First-principles data

r2SCAN meta-GGA gives Bi2LaInO6 in R3 a me* of 0.96 m_0.
DFT (PBEsol) gives Cd3In2Al in Cmmm (-3.6% biaxial strain in the (001) plane, other dimensions held) an average DOS within approximately ±0.2 eV of the Fermi level of 0.357 states/eV per atom and a mean biaxial stress (tension positive) of -5.288 GPa.
MACE-MPA-0 (machine-learned potential) predicts that Si2CGe in Cmm2, orthorhombic has a mean atomic volume of 15 Å^3/atom.
PET-OMat-S (machine-learned potential) predicts that Mo3HfC2N2 in R-3m, rhombohedral has a lowest zone-center optical phonon frequency (negative if imaginary) of -89.90 1/cm.
DFT (PBEsol) predicts that AuCu3Pd in Cm, monoclinic has a mean atomic volume of 13 Å^3/atom.
DFT-LDA gives Co2MnB4 in Immm, orthorhombic (parallel spins) a mean atomic volume of 7 Å^3/atom.
r2SCAN meta-GGA predicts that AlCu3Pt4 in I4/mmm, tetragonal (+2% equibiaxial strain in (001), other strain components zero) has a mean nearest-neighbour distance of 2.646 angstrom, a minimum distance from Cu to its nearest neighbors of 2.638 angstrom and a longest center-to-vertex distance in the Cu coordination polyhedron of 2.873 angstrom.
HISS predicts that Pt4RhCuTi6 in Fmmm, orthorhombic has an average DOS within approximately ±0.4 eV of the Fermi level of 0.738 states/eV per atom.
B1WC predicts that Si2C3 in C2/m, monoclinic (+1% uniaxial strain parallel to [100]) has a theoretical Eg^dir of 2.700 eV.
DFT (PBEsol) gives Cu2Au3 in R-3m, rhombohedral (in the unit cell of Pt3Cu2) an average DOS within approximately ±0.2 eV of the Fermi level of 0.280 states/eV per atom.
r2SCAN meta-GGA predicts that Ag3VS3Te in R3m has a theoretical band gap of 0.8 eV.
r2SCAN meta-GGA predicts that BaSiAs2O8 in C2/m, monoclinic has a me* of 0.48 m_0.